DFT results

At the DFT (r2SCAN) level, V2Ni3O6 (#12) shows a calculated least direct gap of 0.80 eV. At the DFT (r2SCAN) level, Ir3PaB2 (#191) shows a bulk modulus of 286 GPa. According to r2SCAN+rVV10, CuHgS4 (P-4) has a calculated least direct gap of 0.24 eV. According to DFT (r2SCAN), Ru8Ti5Zr3Sr8K8O48 (#160) has a volume of 12 Å³/atom. According to DFT (r2SCAN), CrMoTi2 (#129) has an energy of formation of 0.0 eV/atom. At the r2SCAN+rVV10 level, CuSn2O3 (P21) (no spin) shows an energy of formation of -1.4 eV/atom. According to r2SCAN+rVV10, ZrPd2BiS6 (#6) has a volume of 21 Å³/atom. According to DFT (r2SCAN), ordered MnSn0.5Ge0.5 (#59) has a volume of 18 Å³/atom. According to DFT (r2SCAN), CoZr3 (#63) has a net moment of 0.0 μB/atom. At the DFT (r2SCAN) level, Nb11Ge4 (C2/m) (no spin) shows an energy of formation of -0.4 eV/atom. According to r2SCAN+U+rVV10, FeCoHoCl7 (#12) (remark: 4f moments left out; the magnetic order is undecided) has a largest atomic moment of 3.62 μB, a magnetisation of 0.00 T and a lead of parallel spins over the best other order of -1 meV per magnetic atom. Measurements on Mg2VO4 (spinel, Fd-3m) find a density of 3.66 g/cm³ (X-ray density). According to r2SCAN+U, Mg2VO4 (I41/amd) has a density of 3.76 g/cm³ and an energy above competing phases of 43 meV/atom. At the DFT (r2SCAN) level, ScAsS (#62) shows a density of 4.26 g/cm³, an energy above competing phases of 110 meV/atom and a cohesive energy of 4.74 eV/atom. At the r2SCAN+rVV10 level, the (01-13) facet of mercuric iodide (HgI2) (#164) (remark: perhaps lowered by a distortion) shows a surface energy of 0.2 J/m2. At the DFT (r2SCAN) level, Co16Mn8Si7B (#225) shows a bulk modulus of 241 GPa. At the r2SCAN+rVV10 level, CaLuAgTe3 (R3m) shows a volume of 31 Å³/atom. At the DFT (r2SCAN) level, Li2ScGa (F-43m) shows a bulk modulus of 48 GPa. At the DFT (r2SCAN) level, Tc3TaO12 (#229) shows a net moment of 0.0 μB/atom. According to r2SCAN+rVV10, MoWZrO7 (#2) has a density of 6.76 g/cm³, an energy above competing phases of 36 meV/atom and a cohesive energy of 6.72 eV/atom. At the r2SCAN+U level, B-site ordered inverse spinel nickel ferrite (#91) shows a volume of 10 Å³/atom. According to hybrid DFT (HSE06), HgSrSb2O7 (#74) has a volume of 13 Å³/atom. According to r2SCAN+U, Ni2Ba3O5 (#5) has a density of 6.06 g/cm³ and an energy above competing phases of 80 meV/atom. According to r2SCAN+U, Cu2SiO4 (#141) has a largest atomic moment of 0.73 μB, a magnetisation of 0.00 T and a lead of parallel spins over the best other order of -4 meV per magnetic atom. At the DFT (r2SCAN) level, Be36V3Ta8Mg2C30 (#123) shows an energy of formation of -0.3 eV/atom.